Calculated properties

PBEsol + Boltzmann transport with electron-phonon scattering run on Heusler YAu2In (remark: the same calculation in r2SCAN missed its lab check; the phonons aren't converged) finished: ρph(295 K) = 19.6 uOhm cm, EMFP at 295 K (ρλ product / phonon-limited resistivity) = 5.85 nm
RPBE + Boltzmann transport with electron-phonon scattering run on Li2PdIn (No. 216) (remark: the same calculation in r2SCAN missed its lab check) finished: ρph(295 K) = 9.57 uOhm cm, EMFP at 295 K (ρλ product / phonon-limited resistivity) = 9.90 nm
r2SCAN + Boltzmann transport run on Mg (I4/mmm) (remark: in this method it relaxed into a higher symmetry; the lattice has imaginary phonons at 295 K in one or more functionals) finished: phonon-limited electrical resistivity along a at 295 K = 3.28 uOhm cm, electrical resistivity due to phonon scattering at 295 K, current along c = 3.29 uOhm cm, direction-averaged phonon-limited resistivity at 295 K = 3.29 uOhm cm
r2SCAN + Boltzmann transport with electron-phonon scattering run on B20 RhGe (P213) (remark: this method missed its lab check) finished: ρph(295 K) = 55.7 uOhm cm, EMFP at 295 K (ρλ product / phonon-limited resistivity) = 10.9 nm
r2SCAN+SOC + Boltzmann transport run on CaCu5-type LaCu5 (remark: the same calculation in r2SCAN missed its lab check; the phonons aren't converged) finished: phonon-limited electrical resistivity along a at 295 K = 34.4 uOhm cm, electrical resistivity due to phonon scattering at 295 K, current along c = 15.4 uOhm cm, direction-averaged phonon-limited resistivity at 295 K = 24.4 uOhm cm
RPBE + Boltzmann transport run on LiCu2Ge (No. 225) (remark: the same calculation in r2SCAN missed its lab check) finished: ρph(295 K) = 8.41 uOhm cm, ρph(373 K) = 10.8 uOhm cm, ρph(673 K) = 19.8 uOhm cm
r2SCAN+SOC + Boltzmann transport run on Li2PtIn (No. 216) (remark: the same calculation in r2SCAN missed its lab check) finished: ρph(295 K) = 9.42 uOhm cm, ρph(373 K) = 12.1 uOhm cm, ρph(673 K) = 22.4 uOhm cm
RPBE + Boltzmann transport with electron-phonon scattering run on hexagonal vanadium diboride (remark: the same calculation in r2SCAN missed its lab check) finished: phonon-limited electrical resistivity along a at 295 K = 9.58 uOhm cm, electrical resistivity due to phonon scattering at 295 K, current along c = 7.04 uOhm cm, phonon-limited ρ (295 K, from direction-averaged σ) = 8.55 uOhm cm, EMFP at 295 K (ρλ product / phonon-limited resistivity) = 8.48 nm
PBEsol + Boltzmann transport run on Ru2Al3 (No. 139) (remark: the same calculation in r2SCAN missed its lab check) finished: phonon-limited electrical resistivity along a at 295 K = 6.53 uOhm cm, electrical resistivity due to phonon scattering at 295 K, current along c = 21.9 uOhm cm, direction-averaged phonon-limited resistivity at 295 K = 8.53 uOhm cm
PBEsol + Boltzmann transport with electron-phonon scattering run on LiPtIn2 (No. 225) (remark: the same calculation in r2SCAN missed its lab check) finished: ρph(295 K) = 11.1 uOhm cm, EMFP at 295 K (ρλ product / phonon-limited resistivity) = 10.5 nm
PBEsol + Boltzmann transport with electron-phonon scattering run on EuGe2-type calcium disilicide (No. 164) (remark: the same calculation in r2SCAN missed its lab check) finished: phonon-limited electrical resistivity along a at 295 K = 17.7 uOhm cm, electrical resistivity due to phonon scattering at 295 K, current along c = 33.3 uOhm cm, phonon-limited ρ (295 K, from direction-averaged σ) = 21.0 uOhm cm, EMFP at 295 K (ρλ product / phonon-limited resistivity) = 13.8 nm
PBEsol + Boltzmann transport with electron-phonon scattering run on L12 TiPt3 (No. 221) (remark: the same calculation in r2SCAN missed its lab check) finished: ρph(295 K) = 13.6 uOhm cm, EMFP at 295 K (ρλ product / phonon-limited resistivity) = 23.9 nm
RPBE + Boltzmann transport with electron-phonon scattering run on AuCu3-type YIn3 (No. 221) (remark: the same calculation in r2SCAN missed its lab check) finished: ρph(295 K) = 15.3 uOhm cm, EMFP at 295 K (ρλ product / phonon-limited resistivity) = 7.61 nm
PBEsol + Boltzmann transport run on V3PN (No. 63) (remark: the same calculation in r2SCAN missed its lab check; the phonons aren't converged; the mean free path is too short for Boltzmann transport to be reliable) finished: phonon-limited electrical resistivity along a at 295 K = 77.7 uOhm cm, electron-phonon resistivity at 295 K along [010] = 114 uOhm cm, electrical resistivity due to phonon scattering at 295 K, current along c = 56.1 uOhm cm, direction-averaged phonon-limited resistivity at 295 K = 76.0 uOhm cm
PBEsol + Boltzmann transport run on L10 titanium monoaluminide (remark: the same calculation in r2SCAN missed its lab check) finished: phonon-limited electrical resistivity along a at 295 K = 16.0 uOhm cm, electrical resistivity due to phonon scattering at 295 K, current along c = 29.0 uOhm cm, direction-averaged phonon-limited resistivity at 295 K = 18.8 uOhm cm
PBEsol + Boltzmann transport with electron-phonon scattering run on half-Heusler MgAuSn (No. 216) (remark: the same calculation in r2SCAN missed its lab check) finished: ρph(295 K) = 7.23 uOhm cm, EMFP at 295 K (ρλ product / phonon-limited resistivity) = 16.6 nm
PBEsol + Boltzmann transport run on LiRuGa2 (Fm-3m) (remark: the same calculation in r2SCAN missed its lab check) finished: ρph(295 K) = 18.6 uOhm cm, ρph(373 K) = 23.7 uOhm cm, ρph(673 K) = 43.5 uOhm cm
r2SCAN + Boltzmann transport with electron-phonon scattering run on platinum ditelluride (No. 164) (remark: this method missed its lab check; without dispersion, so weakly bound layers or chains may lie too far apart) finished: phonon-limited electrical resistivity along a at 295 K = 32.9 uOhm cm, electrical resistivity due to phonon scattering at 295 K, current along c = 32.0 uOhm cm, phonon-limited ρ (295 K, from direction-averaged σ) = 32.6 uOhm cm, EMFP at 295 K (ρλ product / phonon-limited resistivity) = 7.32 nm
PBEsol + Boltzmann transport run on MoNi3 (No. 59), axes labelled so that a is shorter than b (remark: the same calculation in r2SCAN missed its lab check) finished: phonon-limited electrical resistivity along a at 295 K = 44.6 uOhm cm, electron-phonon resistivity at 295 K along [010] = 9.67 uOhm cm, electrical resistivity due to phonon scattering at 295 K, current along c = 60.2 uOhm cm, direction-averaged phonon-limited resistivity at 295 K = 21.1 uOhm cm
r2SCAN + Boltzmann transport run on rock-salt titanium(IV) carbide (No. 225) (remark: this method missed its lab check) finished: ρph(295 K) = 11.5 uOhm cm, ρph(373 K) = 17.1 uOhm cm, ρph(673 K) = 37.3 uOhm cm
PBEsol + Boltzmann transport with electron-phonon scattering run on L12 TiIr3 (remark: the same calculation in r2SCAN missed its lab check) finished: ρph(295 K) = 11.3 uOhm cm, EMFP at 295 K (ρλ product / phonon-limited resistivity) = 6.74 nm
PBEsol + Boltzmann transport with electron-phonon scattering run on ordered Mg0.5Zn0.5Ag (No. 225) (remark: the same calculation in r2SCAN missed its lab check) finished: ρph(295 K) = 4.70 uOhm cm, EMFP at 295 K (ρλ product / phonon-limited resistivity) = 18.5 nm
r2SCAN + Boltzmann transport run on L10 PtCd (remark: this method missed its lab check) finished: phonon-limited electrical resistivity along a at 295 K = 4.46 uOhm cm, electrical resistivity due to phonon scattering at 295 K, current along c = 2.67 uOhm cm, direction-averaged phonon-limited resistivity at 295 K = 3.64 uOhm cm
r2SCAN + Boltzmann transport run on Ta2Be (No. 140) (remark: this method missed its lab check; the mean free path is too short for Boltzmann transport to be reliable) finished: phonon-limited electrical resistivity along a at 295 K = 36.0 uOhm cm, electrical resistivity due to phonon scattering at 295 K, current along c = 22.7 uOhm cm, direction-averaged phonon-limited resistivity at 295 K = 30.1 uOhm cm